First-principles data

Q: What does rev-vdW-DF2 give for WMo$_3$O$_8$ (No. 187) (uniaxial strain ∥ [1-100]: +2%, transverse dimensions constant)?
A: The hole mass (harmonic mean over directions) is 0.555 m_e, the energy relative to the unstrained cell is 6.336 meV/atom and the uniaxial stress, positive in tension is 9.136 GPa.

Q: What does PBE give for CsRbF$_2$ (No. 123)?
A: The shear modulus (Hill average) is 11.14 GPa, the Young's modulus (Hill average) is 28.73 GPa, the elastic constant C11 is 36.98 GPa, the elastic constant C12 is 18.94 GPa and the elastic constant C13 is 12.35 GPa.

Task: estimate the r2SCAN result for anti-CdCl2-type cesium monoxide (No. 166) (under biaxial strain of -1.5% in the (0001) plane) (remark: without LO-TO splitting).
Answer: top optical phonon 292 cm-1

Q: What does PET-OMat-S (machine-learned potential) give for Al2GaNAs2 (P3m1) (remark: without LO-TO splitting)?
A: The top optical phonon is 662 cm-1.

Task: estimate the PBEsol result for GeSi$_{13}$ (No. 8) (under biaxial strain of -1.5% in the (001) plane).
Answer: energy relative to the unstrained cell 5.441 meV/atom and mean in-plane stress, positive in tension -2.899 GPa

Q: What does HSE06 give for La2ScAlO6 (P4/mmm)?
A: The calculated smallest direct gap is 4.381 eV.

Q: What does MACE-MPA-0 (machine-learned potential) give for GaScO$_3$ (No. 167)?
A: The lowest optical phonon at the zone centre (negative if imaginary) is -74.59 cm⁻¹.

Q: What does r2SCAN give for Rb2AgInCl6 double perovskite (-0.5% (001) biaxial strain) (remark: doubtful)?
A: The hole mass (harmonic mean over directions) is 0.677 m_e.

Task: estimate the PBEsol result for Ni3Pd (C2/m).
Answer: density 10.18 g/cm³, mean distance to the nearest neighbour 2.473 Å, lattice constant a 8.785 Å, lattice constant b 5.078 Å, lattice constant c 4.378 Å and β of the conventional cell 109.3 °

Task: estimate the PBEsol result for a 2D slab of MoSeTe.
Answer: mean distance to the nearest neighbour 2.577 Å, height between the outermost atoms 3.750 Å, lattice constant a 3.376 Å, lattice constant b 5.825 Å and mean distance from the Mo site to its 6 nearest neighbours 2.611 Å

Task: estimate the HSE06 result for Bi2FeAlO6 (R3) (+2.25% shear strain between [1-100] and [0001]).
Answer: largest spin moment on one atom 4.192 μB

Q: What does PBEsol give for AlGa$_3$N$_2$Sb$_2$ (No. 8) (under 4.5 GPa)?
A: The volume is 16 Å³/atom.

Q: What does PBEsol give for GaB$_5$N$_3$As$_3$ (No. 8)?
A: The energy of formation is -0.1 eV/atom.

Q: What does PBE give for CrMoN$_2$ (No. 164) (under biaxial strain of -2% in the (10-10) plane) (remark: doubtful)?
A: The volume is 9 Å³/atom.

Q: What does PBE+D3(BJ) give for AlB$_5$As$_6$ (No. 187) (remark: doubtful)?
A: The lattice constant c is 21.30 Å.

Task: estimate the LDA result for tantalum metal (No. 229).
Answer: bulk modulus 222 GPa
As measured, it has a bulk modulus of 194 GPa (bcc, ultrasonic).

Q: What does SevenNet-l3i5 (machine-learned potential) give for CoFe (Cmmm) (+0.75% uniaxial strain along [001])?
A: The energy relative to the unstrained cell is 0.120 meV/atom and the uniaxial stress, positive in tension is 0.514 GPa.

Task: estimate the MACE-MPA-0 (machine-learned potential) result for BaSrRu2O6 (Amm2) (+1% uniaxial strain along [100]).
Answer: energy relative to the unstrained cell 0.769 meV/atom and uniaxial stress, positive in tension 1.831 GPa

Q: What does PBEsol give for GaAl$_3$N$_4$ (No. 156)?
A: The hole mass (harmonic mean over directions) is 0.710 m_e.

Task: estimate the r2SCAN result for Sr$_2$Cu$_3$O$_4$Cl$_2$ (No. 139) (remark: doubtful).
Answer: net moment 0.1 μB/atom

Task: estimate the PBE result for TaSi5C5Sn (P3) (+1.5% uniaxial strain along [11-20]).
Answer: lattice constant c 5.081 Å, density 5.535 g/cm³, mean distance to the nearest neighbour 1.998 Å, shortest distance from Ta to its first shell of neighbours 2.498 Å, longest distance from Ta to its first shell of neighbours 2.600 Å and mean transverse strain -0.451 %

Q: What does PET-MAD-S 1.6 (machine-learned potential) give for Ag$_9$InSnBi (No. 156)?
A: The elastic constant C44 is 14.96 GPa.

Task: estimate the revPBE result for HfZrN$_2$ (No. 123) (under biaxial strain of +3% in the (100) plane).
Answer: density of states within about 0.2 eV of the Fermi level 0.310 states/eV per atom and mean Fermi velocity 9.960 10⁵ m/s

Task: estimate the PBEsol result for Sr$_2$ZnN$_2$ (No. 139) (under biaxial strain of +1% in the (100) plane).
Answer: mean electron mass 0.32 m_e